[r2SCAN+rVV10] CdSiBi2 (space group I-42d): bulk modulus K = 44 GPa
[r2SCAN+rVV10] TaRhGa (space group P-62m): bulk modulus K = 225 GPa
[r2SCAN+U] quadruple perovskite LaCu₃Cr₄O₁₂: bulk modulus K = 222 GPa
[r2SCAN+rVV10] SrYScO₄ (space group Pnma): bulk modulus K = 135 GPa
[r²SCAN] Ag4SbSe5 (space group I4/m): bulk modulus K = 69 GPa
[r²SCAN] LuY₃N₄ (space group Cmmm): bulk modulus K = 173 GPa
[r²SCAN] Y₂Ni₂Hg (space group Cmmm): bulk modulus K = 87 GPa
[r²SCAN] Ba₂Nb₂O₇ (space group P-1): bulk modulus K = 40 GPa
[r2SCAN+rVV10] SnC₂O₄ (stannous oxalate) (space group C2/c): bulk modulus K = 21 GPa
[r²SCAN] NbMnPd₆ (space group P4/mmm): bulk modulus K = 178 GPa
[r2SCAN+U] FeVO₄·H₂O (space group P-1): bulk modulus K = 64 GPa
[r²SCAN] KLi3PbO4 (space group P-1): bulk modulus K = 67 GPa
[r²SCAN] Li(C₂H₃N)(BF₄) (space group P2₁/c): bulk modulus K = 8 GPa
[r²SCAN] LuSc(BO3)2 (space group R-3): bulk modulus K = 168 GPa
[r2SCAN+rVV10] YCo₂Ge₂ (space group I4/mmm): bulk modulus K = 127 GPa
[r²SCAN] SrCa2Zn2 (space group Cmmm): bulk modulus K = 25 GPa
[r2SCAN+U+rVV10] CuC₂S₂O₆F₆ (copper(II) trifluoromethanesulfonate) (space group P-1): bulk modulus K = 21 GPa
[PBEsol] Ba₂Ni₃N₂ (space group Aea2): bulk modulus K = 83 GPa
[r2SCAN+rVV10] Ca2CuZn2P3 (space group P63/mmc): bulk modulus K = 79 GPa
[r²SCAN] TlMnCl3 (space group Pnma): bulk modulus K = 39 GPa
[r2SCAN+U] Mn₂TiO₄ (manganese orthotitanate) (space group Imma): bulk modulus K = 153 GPa
[r²SCAN] Cu₂ZnSiTe₂Se₂ (space group C2): bulk modulus K = 63 GPa
[r2SCAN+rVV10] Rb₂Al₂Sb₂O₇ (space group P-3m1): bulk modulus K = 54 GPa
[r²SCAN] Ca₄ZrN₄ (space group P-1): bulk modulus K = 93 GPa
[r2SCAN+rVV10] CdSiAsP (space group I2₁2₁2₁): bulk modulus K = 78 GPa
[r²SCAN] DyFe₄Be (space group P6/mmm): bulk modulus K = 119 GPa
[r2SCAN+U] Cu₆MoO₈ (space group R-3): bulk modulus K = 158 GPa
[r²SCAN] PbSiO₄ (space group P3₁21): bulk modulus K = 25 GPa
[r2SCAN+U] CsCr(SO₄)₂ (space group C2/m): bulk modulus K = 39 GPa
[r²SCAN] Ca₃(BO₃)As (space group P6₃/mmc): bulk modulus K = 70 GPa
[r2SCAN+rVV10] La₂BiTe (space group R-3m): bulk modulus K = 57 GPa
[r²SCAN] ordered Sn₀.₂₅Ge₀.₅Si₀.₂₅ (space group I-42d): bulk modulus K = 68 GPa